Simulation summary

We ran DFT-r2SCAN on the tetragonal Ca4Mg (100) surface in I4/m (t_film = 9.6 Å) and found that its mean distance to the nearest neighbour is 3.606 Å, its distance between the film's outermost nuclei is 9.172 Å and its shortest distance between two atoms is 3.499 Å.